Calculated properties

According to PBEsol+DMFT at 600 K with a fixed double counting, Pr4FeSn8 (Pmm2) (remark: 4f levels left out) has a magnetic-ion share of the DMFT DOS at the gap edge where that share is smaller (0 if gapless or if a wide band sets the gap) of 0.00 %.

At the DFT (r2SCAN) level, ZrB (zirconium monoboride) (R-3m) shows an average volume per atom of 14 Å^3/atom.

According to DFT (r2SCAN), half-Heusler ScRhTe has an average volume per atom of 21 Å^3/atom.

At the HSE06, with r2SCAN's spin-orbit correction level, orthorhombic zinc tin nitride (Pna21) shows a computed bandgap of the PV cell absorber of 1.36 eV.

According to DFT (r2SCAN), LiSi3P3 (Pbam) has a ρ_calc of 1.99 g cm⁻³, an energy relative to the most stable decomposition products of 48 meV per atom and a cohesive energy of 3.96 eV atom⁻¹.

According to DFT (r2SCAN), NaNi4P3 (P4/mmm) has a K0 of 144 GPa.

According to DFT (r2SCAN), LiAgF4 (C2/c) has a modulus of rigidity of 22 GPa and a Young's modulus (Y) of 56 GPa.

At the r2SCAN+DMFT at 600 K, paramagnetic level, Ni5(SeO3)4Br2 (P-1) shows a maximum instantaneous local moment along a single axis (DMFT) of 1.92 Bohr magnetons, a largest screened local moment along one axis from paramagnetic DMFT of 1.89 Bohr magnetons and a DMFT band gap in the paramagnetic phase of 4.71 eV.

According to G0W0@r2SCAN, palmierite-type Ba3Nb2O8 (R-3m) has a smallest direct energy gap from single-shot GW with r²SCAN orbitals and eigenvalues of 6.80 eV and a difference between the direct and fundamental band gaps (G0W0 from r2SCAN) of 0.09 eV.

According to hybrid DFT (HSE06), Cu2CdGeTe2S2 (C2) has a formation energy of -0.4 eV atom⁻¹.

According to DFT (r2SCAN), Fe4Ni3 (P-1) has a net spin moment of 1.9 μB/atom.

According to DFT (r2SCAN), the (10-10) surface of ZnTi4N3 (P63/mmc) has a surface energy σ of 1.8 J m-2.

At the DFT (r2SCAN) level, MgTeO4 (P21/c) shows an average volume per atom of 11 Å^3/atom.

According to AFQMC on cohesion (against r2SCAN), chalcopyrite MgSnP2 has an AFQMC correction to the cohesive energy of 0.08 eV atom⁻¹.

According to r2SCAN+DMFT at 600 K with a fixed double counting, paramagnetic, Ti2TcFe (Fm-3m) has a DMFT-calculated electronic gap of the paramagnet of 0.0 eV, a DMFT mass enhancement 1/Z of 1.22, a coefficient of the T-linear electronic heat capacity per formula unit in DMFT of 10.6 mJ/(mol K²), an instantaneous local moment from dynamical mean-field theory of 1.664 Bohr magnetons and a local magnetic moment at long times in dynamical mean-field theory of 0.21 Bohr magnetons.

At the r2SCAN+U level, LuMoO4 (C2/c) shows a formation energy of -2.9 eV atom⁻¹.